Simulation summary

Compound	Space group	System	Functional	Remark	Result	experimental value
TiSi3O8	P2/m, No. 10	N replacing O (N_O) (site 4 of 4), doped with 12.5% nitrogen	HSE06	-	calculated widest gap near the Fermi level 2.691 eV; calculated gap between filled and empty levels 2.691 eV; net spin moment of the cell 1 μB; largest spin moment on one atom 0.622 μB	-
CaCoAsO4F	C2/c, No. 15	-	TPSSh	-	calculated widest gap near the Fermi level 3.173 eV; calculated gap between filled and empty levels 3.173 eV; largest spin moment on one atom 2.707 μB	-
InGaAl5P7	R3m, No. 160	neutral P vacancy defect (Vac_P) (site 4 of 7), cell size N_atoms = 42	EV93	doubtful	calculated widest gap near the Fermi level 0.579 eV	-
RbLaTl2Br6	R3, No. 146	-	rVV10	doubtful: it relaxed to a cell whose proportions differ from the given one's by over 8%	calculated widest gap near the Fermi level 3.287 eV; calculated gap between filled and empty levels 3.287 eV	-
MgCd2SeTe2	Imm2	Hg substituting for Cd (next to 2 Se and 2 Te), 1 in 10	HSE06	-	calculated widest gap near the Fermi level 1.686 eV; calculated gap between filled and empty levels 1.686 eV	-
RbNaTa2O6	P4/mmm	-	r2SCAN	-	calculated widest gap near the Fermi level 2.608 eV; calculated gap between filled and empty levels 2.608 eV	-
MnTiVSe4	P1, No. 1	Hf replacing Ti (Hf_Ti), 1 out of 4	r2SCAN	-	calculated widest gap near the Fermi level 0.216 eV; calculated gap between filled and empty levels 0.216 eV	-
TeSO4	Cc, No. 9	neutral Li in an interstitial position (Li_i), cell size N_atoms = 24	r2SCAN	doubtful	calculated widest gap near the Fermi level 1.298 eV	-
silver selenate (Ag2SeO4)	Fddd, No. 70	Zn replacing Ag (Zn_Ag), 1 out of 8	HSE06	-	calculated widest gap near the Fermi level 1.590 eV; calculated gap between filled and empty levels 0.000 eV	-
Rb2CaMgSb2	P-4m2, No. 115	-	DD-RSH-CAM	-	calculated widest gap near the Fermi level 2.074 eV; calculated gap between filled and empty levels 2.074 eV	-
PH4I	P4/nmm, No. 129	Sn replacing P (Sn_P), 1 out of 8	r2SCAN+D3(BJ)	-	calculated widest gap near the Fermi level 4.021 eV; calculated gap between filled and empty levels 0.000 eV	-
Cd4Zn2S3Te3	P3m1, No. 156	-	N12-SX	-	calculated widest gap near the Fermi level 1.036 eV; calculated gap between filled and empty levels 1.036 eV	-
niobium pentoxide (Nb2O5)	C2/m, No. 12	Cr replacing Nb (Cr_Nb), 1 out of 8	HSE06	-	calculated widest gap near the Fermi level 3.314 eV; calculated gap between filled and empty levels 3.314 eV; net spin moment of the cell 1 μB; largest spin moment on one atom 0.869 μB	undoped Nb2O5 (amorphous): band gap 3.4 eV
AlSeO4F	P-1, No. 2	neutral Al vacancy defect (Vac_Al) (site 1 of 2), cell size N_atoms = 28	HISS	-	calculated widest gap near the Fermi level 3.184 eV; calculated gap between filled and empty levels 0.183 eV; net spin moment of the cell 3 μB; largest spin moment on one atom 0.611 μB	-
Mg2Cd3S3Te2	Cm, No. 8	neutral S vacancy defect (Vac_S) (site 1 of 3), cell size N_atoms = 30	r2SCAN	-	calculated widest gap near the Fermi level 0.902 eV; calculated gap between filled and empty levels 0.902 eV	-
Sc4In3AlN8	R3m, No. 160	neutral Sc vacancy defect (Vac_Sc) (site 2 of 4), cell size N_atoms = 48	DD-r2SCANH	doubtful: the moment doesn't fit the electron count, so bands are partly filled on this k-mesh	calculated widest gap near the Fermi level 1.965 eV; calculated gap between filled and empty levels 0.000 eV; net spin moment of the cell 1.889 μB; largest spin moment on one atom 0.387 μB	-
Ga2SSeTe	Cm	-	HSE12s	-	calculated widest gap near the Fermi level 1.538 eV; calculated gap between filled and empty levels 1.538 eV	-
Mg3CdZn3O7	Cm, No. 8	neutral O vacancy defect (Vac_O) (site 4 of 7), cell size N_atoms = 28	HSEsol	-	calculated widest gap near the Fermi level 2.506 eV; calculated gap between filled and empty levels 2.506 eV	-
LiNbTe2	P6_3/mmc, No. 194	neutral Nb antisite on the Te site (Nb_Te), cell size N_atoms = 32	DD-r2SCANH	-	calculated widest gap near the Fermi level 0.568 eV; calculated gap between filled and empty levels 0.568 eV; net spin moment of the cell 1 μB; largest spin moment on one atom 0.582 μB	-
MgCd2Se3	Cm, No. 8	neutral native Cd interstitial (Cd_i), cell size N_atoms = 24	HSE06	-	calculated widest gap near the Fermi level 1.008 eV; calculated gap between filled and empty levels 0.116 eV	-
orthorhombic lanthanum indate	Pnma, No. 62	Rh replacing In (Rh_In), 1 out of 8	optB88-vdW	-	calculated widest gap near the Fermi level 1.937 eV; calculated gap between filled and empty levels 1.937 eV	-
HfS2	-	Se substituting for S in a sheet, 1 in 24	PBE0@PBE	-	calculated widest gap near the Fermi level 2.869 eV; calculated gap between filled and empty levels 2.869 eV	-
Ag2CdSiSe4	I-42m	Mg substituting for Ag, 1 in 8	HSE06	-	calculated widest gap near the Fermi level 1.220 eV; calculated gap between filled and empty levels 0.000 eV	-
wurtzite cadmium selenide	P6_3mc, No. 186	C replacing Se (C_Se), 1 out of 18	HSE06	doubtful	calculated widest gap near the Fermi level 0.806 eV	undoped CdSe (P63mc): band gap 1.75 eV (298 K)
BaSr2Sc2O6	I4/mmm, No. 139	Bi replacing Sr (Bi_Sr), 1 out of 6	HISS	doubtful	calculated widest gap near the Fermi level 3.072 eV; net spin moment of the cell 0.500 μB; largest spin moment on one atom 0.085 μB	-
Cd3Zn4Te7	R3m	neutral Cd vacancy (site 3 of 3), 42-atom cell	HSE06	doubtful: the run may have ended in a false, metastable or unconverged electronic or spin state	calculated widest gap near the Fermi level 1.365 eV	-
Ba2GeO2Te2	P2_1/m, No. 11	-	HSE06	-	calculated widest gap near the Fermi level 1.772 eV; calculated gap between filled and empty levels 1.772 eV	-
Mg3Nb6O11	P-3m1, No. 164	Li replacing Mg (Li_Mg) (4-fold site), 1 out of 9	r2SCAN	-	calculated widest gap near the Fermi level 0.556 eV; calculated gap between filled and empty levels 0.000 eV	-
germanium monosulfide (GeS)	-	sheet	r2SCAN	-	calculated widest gap near the Fermi level 2.815 eV; calculated gap between filled and empty levels 2.815 eV	-
InGa3Al2N6	P31m, No. 157	neutral In antisite on the Ga site (In_Ga), cell size N_atoms = 36	HSE06	-	calculated widest gap near the Fermi level 3.292 eV; calculated gap between filled and empty levels 3.292 eV	-
NaICl2	R-3m	-	evGW0@r2SCAN	-	calculated widest gap near the Fermi level 4.532 eV; calculated gap between filled and empty levels 4.532 eV	-
RbTlS	R3m, No. 160	neutral Tl antisite on the Rb site (Tl_Rb), cell size N_atoms = 36	r2SCAN	-	calculated widest gap near the Fermi level 1.889 eV; calculated gap between filled and empty levels 1.889 eV	-